First-principles data

Calculations on the reaction BBB* → B2* + B* on Ir(211) with optB88-vdW//rev-vdW-DF2 (remark: not checked against measurements) yield a reaction energy E_rxn, non-interacting separate adsorbates of -0.87 eV.
With ωB97M-V//r2SCAN+rVV10, we obtain for the reaction [C5H7O2]* + Hf(NO3)4 → NO3* + [C5H7O2]Hf(NO3)3 at a full inhibitor layer of acetylacetone (enol) (bound by Hacac + NH2* → C5H7O2* + NH3; 3.4 per nm²) on a-Si₃N₄ with an areal density of 4.3 per nm² for NH₂ and 4.3 per nm² for NH (1.16 nm² cell) (remark: not checked against measurements; its edge-sharing tetrahedra may be unusually reactive; one patch of a glass that a learned potential made; the slab has a lower form) a reaction energy to the adsorbed products, relative to the separated reactants of -0.57 eV and a ΔEr for non-interacting reactants going to non-interacting products of -0.45 eV.
Calculations on CH(a) → C(a) + H(a) over the Al/Rh-terminated RhAl(110) facet with rev-vdW-DF2 (remark: not checked against measurements) yield a reaction energy E_rxn, non-interacting separate adsorbates of 0.58 eV.
Calculations on the etch step HBr(g) → Br (on 3 In) + H (on 1 O) (HBr splitting its H-Br bond, starting over In and O) on fluorinated bixbyite In₂O₃(111) surface with 3.4 bridging F/nm² (1.78 nm² cell) with rev-vdW-DF2//r2SCAN+rVV10 (remark: not checked against measurements) yield a reaction energy ΔEr (product relative to isolated reactants) of -1.78 eV.
Calculations on the reaction [C4H9S]* + MoCl5 → Cl* + [C4H9S]MoCl4* at a full inhibitor layer of butanethiol (bound by BuSH → C4H9S* + ½ H2; 5.6 per nm²) on clean (100)-oriented TiN surface (1.78 nm² cell) with r2SCAN+rVV10 (remark: not checked against measurements; in the adsorbed product the ligand only bridges to the surface; other bonds change too; the reference layer relaxed to a lower form) yield a reaction energy to the adsorbed products, relative to the separated reactants of 0.03 eV.
Calculations on the reaction CH2NH2* → CH2* + NH2* on Cu(111) with optB88-vdW//rev-vdW-DF2 (remark: not checked against measurements) yield a reaction energy E_rxn, non-interacting separate adsorbates of 0.58 eV.
With r2SCAN+rVV10//rev-vdW-DF2, we obtain for the reaction SiH2OC(CH3)(CHC(CH3)(O))* → SiHOC(CH3)(CHC(CH3)(O))* + H* on Si-terminated MnP-type RhSi(011) (axes b < a < c) (remark: not checked against measurements) a reaction energy E_rxn, non-interacting separate adsorbates of -0.16 eV.
With ωB97M-V//r2SCAN+rVV10 with a CCSD(T) cluster correction, we obtain for the reaction H* + H* → H2(g) (recombinative desorption) with one atom from each of two neighbouring top atoms that aren't dimerised (SiH-H and SiH-H) on hydrogen-passivated silicon (001) 2×1 surface at +3.0% strain parallel to the surface (2.51 nm² cell) (remark: not checked against measurements) an E_rxn to fully separated products of 0.34 eV, an energy change of reaction up to the adsorbed products of 0.31 eV and an energy needed to release the adsorbed product into the gas phase of 0.02 eV.
With RPBE//rev-vdW-DF2, we obtain for the reaction Mo(HN(CH3)2)(N(CH3)2)(NH)* → Mo(N(CH3)2)(NH)* + HN(CH3)2* on Mo/N-terminated β-Mo2N(001) (remark: this method puts whole depositions too far uphill) a reaction energy E_rxn, non-interacting separate adsorbates of -0.13 eV.
With RPBE//rev-vdW-DF2, we obtain for the elementary step CH₂N* → HCN* + H* on the Al-terminated (110) surface of γ-TiAl (remark: not checked against measurements) a reaction energy E_rxn, non-interacting separate adsorbates of -0.01 eV.
With optB88-vdW//rev-vdW-DF2, we obtain for the reaction CH3C* → CH2C* + H* on N-terminated ε-TaN(10-11) (remark: not checked against measurements) a reaction energy E_rxn, non-interacting separate adsorbates of -0.40 eV.
Calculations on the reaction [C5H4N]* + Mo(CO)6 → [C5H4N]Mo(CO)5* + CO at a full inhibitor layer of pyridine (bound by pyridine → C5H4N* + ½ H2; 4.7 per nm²) on bare tungsten(110) (1.48 nm² cell) with optB88-vdW//r2SCAN+rVV10 (remark: not checked against measurements) yield a reaction energy to the adsorbed products, relative to the separated reactants of 1.82 eV and a ΔEr for non-interacting reactants going to non-interacting products of 1.98 eV.
With RPBE//rev-vdW-DF2, we obtain for the reaction cyclo[C(CHCH)CHCHCHCHCH]* → cyclo[C(CHC)CHCHCHCHCH]* + H* on Ru(10-11) (remark: not checked against measurements) a reaction energy E_rxn, non-interacting separate adsorbates of -0.34 eV.
With optB88-vdW//rev-vdW-DF2, we obtain for the reaction Mo((CH3)3CN)2(N(CH3)2)2* → Mo((CH3)3CN)(N(CH3)2)2* + (CH3)3CN* on Si-terminated hexagonal MoSi2(10-11) (remark: this method puts whole depositions too far uphill) a reaction energy E_rxn, non-interacting separate adsorbates of -1.40 eV.
With RPBE//rev-vdW-DF2, we obtain for B2(ads) → 2 B(ads) on mixed-terminated (Al/Ir) IrAl(110) (remark: not checked against measurements) a reaction energy E_rxn, non-interacting separate adsorbates of -0.95 eV.
Calculations on the reaction SiHCl(g) → SiHCl* (addition to dangling bonds; the Si atom bridges the two sites) at an atom of a step's edge and a top atom bonded to it (bare C and bare Si) on bilayer-stepped 4H-SiC(0001), otherwise H-saturated (2.62 nm² cell) with ωB97M-V//r2SCAN+rVV10 (remark: not checked against measurements) yield a ΔE_rxn from the separated reactants to the product of -2.90 eV.